At the PW91 level, a (110) film of PtAu (about 12 Å thick ({100} on the underlying cubic axes), with Pd for the outermost Au) (remark: doubtful) shows a DOS within ~0.2 eV of E_F of 1.250 states/eV per atom.